HSE06//r2SCAN+rVV10 run on hydroxylated m-ZrO2(-111) (4.5 bridging OH nm⁻²) after exchange of 3.0 OH nm⁻² for Cl, in-plane supercell area: 1.33 nm2 finished: highest occupied level of the slab's upper half (relative to vacuum) = -7.83 eV, lowest unoccupied level of the slab's upper half (relative to vacuum) = -2.81 eV
HSE run on O vacancy near the amorphous HfO2/amorphous Al2O3 interface, site in the amorphous HfO2 film, 0.5 Å off interface 2, bonds to 1 aluminum and 3 hafnium (remark: one site in one model; a metastable level; not converged with the cell's size; this method missed its lab check) finished: transition level above valence band of amorphous HfO2 (-1/-2) = 3.85 eV, transition level below conduction band of amorphous HfO2 (-1/-2) = 1.70 eV, transition level above valence band of amorphous Al2O3 (-1/-2) = 3.61 eV, transition level below conduction band of amorphous Al2O3 (-1/-2) = 1.83 eV
r²SCAN run on a-InGaZnO4 (cooling rate 3 K/ps), O atom (bonded to 3 In and 1 Zn; 3.32 Å from the defect) at an O vacancy holding one H (charge +1; as H on metal; the missing O was bonded to 2 In and 1 Zn; nearest metals Zn at 2.1 Å, In at 2.1 Å, In at 2.1 Å, Ga at 3.0 Å and Zn at 3.5 Å) (remark: not checked against measurements; a learned potential made the glass; without the cell's charged background, about 0.2 eV higher per unit of positive charge; with the core hole its sign may differ) finished: initial-state O 1s binding-energy shift (relative to its element's mean in the defect-free film) = -0.24 eV, initial-state O 1s binding-energy shift (relative to the same atom without the defect) = 0.09 eV
transition-state theory on optB88-vdW//r2SCAN+rVV10 run on amorphous Al2O3 surface bearing 7.2 OH groups per nm², Mo(CO)6 adsorbed on a full inhibitor layer of ethanethiol (bound by EtSH + OH* → C2H5S* + H2O; 4.5 per nm²), cell footprint 1.11 nm², gas pressure set to 10 Pa (remark: not checked against measurements; one patch of a glass that a learned potential made; the slab has a lower form; with estimated vibrations) finished: log10 of the equilibrium fractional coverage by the intact molecule, ignoring reactions (250 °C) = -7.6
PBEsol ΔSCF on r2SCAN+rVV10 geometries run on β-Si3N4(0001) with 6.0 F and 6.0 NH per nm², C atom (in C2H6Al; bonded to 3 H and Al; one of 2 alike) of reacted AlMe3 (split into C2H6AlF (with F from the slab, with no bond to the surface) and CH3 (on Si)), surface coverage 0.67 nm⁻² (remark: its lab check passed, but had no case like this; other products may be lower) finished: core-level C 1s binding energy (from the vacuum level of the adsorbate-free surface, calibrated to one measured line) = 289.35 eV
harmonic transition-state theory on rev-vdW-DF2 run on splitting of adsorbed CH into C and H adatoms on Ni/Si-terminated NiSi(111) (remark: this method missed its lab check on barriers; the surface itself rearranges) finished: log10 of the backward rate constant in s⁻¹ (300 °C, per site at unit coverages) = 2.1
PBEsol ΔSCF on r2SCAN+rVV10 geometries run on bare Ge(100), with buckled dimers (p(2×2)), N atom (bonded to 2 C, and to Ge of the surface) of intact adsorbed pyridine, coverage 0.78 per nm² (remark: not checked against measurements; less sure, as electrons probably drifted into a level that the hole pulls down) finished: core-level N 1s binding-energy shift (relative to N bonded to 2 C in gaseous pyridine) = 0.33 eV
r²SCAN run on amorphous 3:1:1 indium-gallium-zinc oxide, In atom (neighbours O at 2.08, 2.20, 2.22, 2.25 and 2.46 Å; H at 1.79 Å; nearest metal Zn at 2.87 Å; 1.79 Å from the defect) at interstitial H (charge -1; as H on metal; nearest metals In at 1.8 Å, Zn at 1.9 Å, Ga at 2.7 Å, In at 2.9 Å and In at 3.3 Å) (remark: such values missed their lab check, which had only other elements; a learned potential made the glass; usually not the lowest form at this charge) finished: quadrupole coupling C_Q of ¹¹⁵In = -337 MHz, field-gradient asymmetry η = 0.66
r2SCAN+rVV10 run on HfO2 glass, one He atom, most favorable site in one cell, center to nearest glass atom 2.57 Å before insertion, shortest contact after insertion 2.60 Å for He–O, no thermal motion (remark: a learned potential made the glass) finished: Bader charge of He = -0.02 e, largest displacement of an atom of the glass = 0.03 Å, strain energy of the glass = 0.00 eV
ωB97M-V/C-PCM//B3LYP-D4 with no outer waters and a literature proton hydration energy run on acid dissociation [TiCl3(OH)(H2O)2] ⇌ [TiOCl3(H2O)2]⁻ + H⁺ in water (remark: the same calculation in ωB97M-V/SMD missed its lab check) finished: pKa at 25 °C = -5.6
rev-vdW-DF2 run on loss of one Cl atom from adsorbed SiClN(CH3)2 to the surface, forming SiN(CH3)2* and Cl*, on Si-terminated NiSi2(111) (remark: this method missed its lab check) finished: activation barrier from the adsorbed reactant = 0.55 eV
harmonic transition-state theory on optB88-vdW//rev-vdW-DF2 run on C2H2* dissociation to 2 CH* on the Si termination of Mo3Si(110) (remark: the same calculation in rev-vdW-DF2 missed its lab check on barriers) finished: log10 of the forward rate constant in s⁻¹ (200 °C) = 3.3, log10 of the forward rate constant in s⁻¹ (300 °C) = 5.1, log10 of the forward rate constant in s⁻¹ (400 °C) = 6.4, log10 of the backward rate constant in s⁻¹ (300 °C, per site at unit coverages) = 7.6, log10 of the reaction probability per collision from the gas (300 °C) = 0.0
PBEsol (partly with r2SCAN force constants) + T-matrix run on 3C-SiC (F-43m), interstitial Zn, charge +2 (remark: not checked against measurements; the defect's scattering is probably a little low; a weak resonance can come from the cell's size) finished: resonant phonon-scattering frequency = 5.0 THz
PBEsol at r2SCAN's lattice run on α-quartz silica (P3221, no. 154), N dopant on an O site (N(O)), charge +1, C1 symmetry, local vibrational mode: the only one, an asymmetric Si-N-Si stretch, in a phonon gap (remark: its lab check passed, but had no case like this; may lie within the host's longitudinal optical band) finished: harmonic wavenumber = 947 cm-1
PBE0-D3(BJ)//ωB97X-D3(BJ) run on electron-induced dipolar dissociation of gaseous MoCl2(OH) into MoCl2⁺ and OH⁻ (remark: not checked against measurements) finished: thermochemical threshold energy at 0 K = 11.24 eV
HSE06 on r2SCAN geometries (VASP) run on silicon (Fd-3m, no. 227), S_Si at the (111) intrinsic stacking fault, in the q = 0 charge state (remark: not checked against measurements) finished: segregation energy (on the site nearest the fault plane, negative if bound) = -0.186 eV
rev-vdW-DF2 run on one Zn dopant at a first-layer W lattice site of the W(110) slab (remark: this method missed its lab check on pure metals) finished: substitution energy (Zn taken from solid Zn, W returned to solid W) = -0.23 eV, segregation energy (from the like site 4.4 Å deep, negative if this site is favored) = -1.36 eV
rev-vdW-DF2 run on CH3CC* → CH2CC* + H* on Ru(10-15) finished: C-H distance in the transition state (breaking bond) = 1.52 Å, magnitude of the transition state's imaginary frequency (rigid slab) = 893 cm-1, net Bader charge on the adsorbate in the transition state = -0.80 e, zero-point correction to the forward barrier = -0.13 eV
B2GP-PLYP-D3(BJ)//ωB97X-D3(BJ) run on the gas-phase ion-pair formation e⁻ + NHiPr → (CH3)2CNH⁺ + H⁻ + e⁻, parent molecule: isopropylaminyl radical (remark: not checked against measurements) finished: thermochemical threshold energy at 0 K = 9.45 eV
r²SCAN run on amorphous 1:1:4 indium-gallium-zinc oxide, O atom (bonded to 1 In, 1 Ga and 2 Zn; 2.67 Å from the defect) at interstitial H (charge +1; as a hydroxyl; nearest metals Zn at 2.4 Å, Ga at 2.5 Å, Zn at 2.7 Å, Zn at 2.7 Å and Zn at 2.7 Å) (remark: not checked against measurements; a learned potential made the glass; includes a lasting rearrangement of the glass; without the cell's charged background, about 0.2 eV higher per unit of positive charge; with the core hole its sign may differ) finished: initial-state O 1s binding-energy shift (relative to its element's mean in the defect-free film) = 0.00 eV, initial-state O 1s binding-energy shift (relative to the same atom without the defect) = 0.03 eV
optB88-vdW//rev-vdW-DF2 run on HiPr-amd adsorbed on Co/Si-terminated CoSi2(110), HiPr-amd: N,N'-diisopropylacetamidine (remark: the same calculation in rev-vdW-DF2 missed its lab check on binding energies) finished: harmonic free energy of adsorption at 10 Pa (200 °C) = -0.23 eV, harmonic free energy of adsorption at 10 Pa (300 °C) = 0.10 eV, harmonic free energy of adsorption at 10 Pa (400 °C) = 0.43 eV
transition-state theory on HSE06-D3(BJ)//r2SCAN+rVV10 run on hydrogen-terminated Si(001)-2×1 surface with one arsenic atom just beneath the reaction site, reaction H* + H* → H2(g) (recombinative desorption) at neighbouring atoms of two dimers in one row (Si-H and Si-H), 2.36 nm² simulation cell (remark: r2SCAN+rVV10 missed its lab check on barriers; its electronic state is in doubt) finished: log10 of the rate constant of crossing the barrier in s⁻¹ (400 °C) = 1.8, log10 of the rate constant of crossing the barrier in s⁻¹ (600 °C) = 4.5, log10 of the rate constant of crossing the barrier in s⁻¹ (800 °C) = 6.2, log10 of the rate constant of crossing the barrier in s⁻¹ (1000 °C) = 7.3
harmonic transition-state theory on optB88-vdW//rev-vdW-DF2 run on the reaction O2* → 2 O* on Rh(111) precovered with 6.0 CO per nm², 1.01 nm² cell (remark: the same calculation in rev-vdW-DF2 missed its lab check on clean surfaces' barriers) finished: log10 of the forward rate constant in s⁻¹ (200 °C) = 11.9, log10 of the forward rate constant in s⁻¹ (300 °C) = 12.1, log10 of the forward rate constant in s⁻¹ (400 °C) = 12.3, log10 of the backward rate constant in s⁻¹ (300 °C, per site at unit coverages) = -7.4
PBE0-D3(BJ) run on gas-phase reaction Ge(SH)4 → Ge(SH)3 + SH finished: Ge-S distance to the leaving ligand in the reactant = 2.213 Å, total Wiberg-Mayer bond order to the leaving ligand = 0.93, relaxed force constant of the bond that breaks = 215 N/m, Bader charge on the leaving ligand in the reactant = -0.38 e, electronic dissociation energy to unrelaxed fragments = 314 kJ/mol